First-principles data

According to MS-B86bl, Sc2O (P63mc, no. 186) has a ΔE_f of -1.85 eV per atom. At the DFT-r2SCAN level, ScBaGeF (P4/nmm, no. 129) shows a ΔE_f of -2.07 eV per atom. At the DFT-HSE06 level, AlGa3La12 (P4/mmm, no. 123) shows a ΔE_f of -0.27 eV per atom. At the DFT-PBEsol level, PdRu8 (I4/mmm) shows a ΔE_f of 0.12 eV per atom. According to RPA@r2SCAN, CoIr2Nb (Ama2, no. 40) has a ΔE_f of -0.49 eV per atom. At the DFT-r2SCAN level, In2Al2P3Sb (R3m) shows a ΔE_f of -0.38 eV per atom. According to RPA@r2SCAN, InCu2AgPd2 (P-6m2, no. 187) has a ΔE_f of -0.19 eV per atom. At the mBEEF level, CuRh2Hf (P4/mmm, no. 123) shows a ΔE_f of -0.74 eV per atom. According to PBEsol+D3, CuGa4AlTe8 (P-42m) (remark: doubtful: it includes the strain energy of another functional's geometry) has a ΔE_f of -0.25 eV per atom. At the DFT-PBEsol level, CoLaC2 (P41, no. 76) shows a ΔE_f of -0.34 eV per atom. At the TM level, C8H24Cl2AgN4O8 (P-1, no. 2) (remark: doubtful: it includes the strain energy of another functional's geometry) shows a ΔE_f of -0.19 eV per atom. According to DFT-r2SCAN, Fe4IrCd5 (P4/mmm) (remark: doubtful: it includes the strain energy of another functional's geometry) has a ΔE_f of 0.39 eV per atom. According to DFT-r2SCAN, rhombohedral TiBaO3 has a ΔE_f of -3.46 eV per atom. Measurements on TiBaO3 (P4mm) find a formation enthalpy of -1659.8 kJ/mol (298 K). According to vdW-DF2, Mg2Sr3P4 (C2/m, no. 12) has a ΔE_f of -1.10 eV per atom. At the rev-vdW-DF2 level, ReTaTe4 (Pmmn, no. 59) shows a ΔE_f of -0.19 eV per atom. At the DFT-r2SCAN level, Cd7STe6 (I-4m2) shows a ΔE_f of -0.58 eV per atom. At the rVV10 level, NiAl3Zr2 (R-3m, no. 166) shows a ΔE_f of -0.59 eV per atom. At the RPA@PBEsol level, Ni5Fe (P4/mmm, no. 123) (remark: doubtful: it includes the strain energy of another functional's geometry) shows a ΔE_f of 0.00 eV per atom. At the r2SCAN+D3(BJ) level, P4S3 (R-3m) shows a ΔE_f of 0.04 eV per atom. When P4S3 (Pnma) is measured, the formation enthalpy is -0.229 eV/atom (298 K). According to DFT (LDA), AlGaTe2 (I4/mcm, no. 140) has a ΔE_f of -0.28 eV per atom. At the SevenNet-0 (machine-learned potential) level, Cu3V (P63/mmc, no. 194) shows a ΔE_f of 0.04 eV per atom. According to mBEEF, AuAg3Sb4Te4 (P-1, no. 2) (P-1 atomic arrangement with 50% mixed pairs) (remark: doubtful: it includes the strain energy of another functional's geometry) has a ΔE_f of -0.05 eV per atom. At the DFT-HSE06 level, Ir2W (C2/m, no. 12) shows a ΔE_f of -0.24 eV per atom. At the RPA@r2SCAN level, NaLiHfF6 (P312) shows a ΔE_f of -3.59 eV per atom.